Computed values

At the DFT (r2SCAN) level, tetragonal Y5Fe2Au [I4/mcm, no. 140] shows a states at the Fermi level of 0.76 per eV per atom.
At the DFT (r2SCAN) level, FeSbAs [P21/c] shows a formation energy of -0.02 eV per atom.
According to r2SCAN+U, tetragonal CrSbO4 [I-4m2, no. 119] has a magnetic moment of 0.00 μB per atom.
At the r2SCAN+rVV10 level, triclinic C15H16N2O4 [P-1, no. 2] shows a mean Bader charge (C) of 0.31 e, a mean Bader charge (H) of 0.19 e, a mean Bader charge (O) of -1.24 e and a mean Bader charge (N) of -1.32 e.
According to DFT (r2SCAN), HfRhAl2 [Cmcm] has a permittivity at 633 nm (ε1) of -1.3 and a permittivity at 633 nm (ε2) of 19.
At the DFT (r2SCAN) level, hexagonal CaLaRh4Sn2 [P-6m2, no. 187] shows a nearest neighbours (Rh–Sn) of 2.65 Å, a nearest neighbours (La–Rh) of 3.00 Å and a nearest neighbours (Ca–Rh) of 3.04 Å.
At the r2SCAN+U level, triclinic LiMn2(P2O7)2 [P1, no. 1] shows an electrons per atom (filled shells, Mn 3d) of 4.8, a band centre from the valence band top (filled shells, Mn 3d) of -4.53 eV, an electrons per atom (filled shells, P 3p) of 1.1, a band centre from the valence band top (filled shells, P 3p) of -6.08 eV, an electrons per atom (filled shells, O 2p) of 5.0 and a band centre from the valence band top (filled shells, O 2p) of -3.77 eV.
At the DFT (r2SCAN) level, orthorhombic YScNi10 [Pmmm, no. 47] shows an electrons per atom (filled shells, Y 4d) of 2.3, a band centre from the Fermi level (filled shells, Y 4d) of -2.84 eV, an electrons per atom (filled shells, Sc 3d) of 1.8, a band centre from the Fermi level (filled shells, Sc 3d) of -2.50 eV, an electrons per atom (filled shells, Ni 3d) of 8.8 and a band centre from the Fermi level (filled shells, Ni 3d) of -2.04 eV.
At the DFT (r2SCAN) level, monoclinic Pr2B5 [C2/c, no. 15] shows an elastic constant (C44) of 101 GPa, an elastic constant (C55) of 95.5 GPa, an elastic constant (C66) of 37.1 GPa, an elastic constant (C15) of 57.5 GPa, an elastic constant (C25) of -9.1 GPa and an elastic constant (C35) of -26.6 GPa.
At the DFT (r2SCAN) level, Nd(HF)(BF4)2F [P21/m] shows an electron mass (along b) of 1.6 m_e, an electron mass (at 2° from [101]) of 8.1 m_e and an electron mass (at 14° from [10−1]) of 19 m_e.
At the r2SCAN+rVV10 level, monoclinic C2H5IN6PbS [P21/c, no. 14] shows a mean Bader basin volume (Pb) of 24.7 Å³, a mean Bader basin volume (C) of 6.0 Å³, a mean Bader basin volume (N) of 13.2 Å³, a mean Bader basin volume (H) of 3.8 Å³, a mean Bader basin volume (S) of 30.5 Å³ and a mean Bader basin volume (I) of 51.4 Å³.
At the r2SCAN+rVV10 level, monoclinic BiCu2Br6 [C2/m, no. 12] shows a nearest neighbours (Cu–Br) of 2.36 Å and a nearest neighbours (Bi–Br) of 2.87 Å.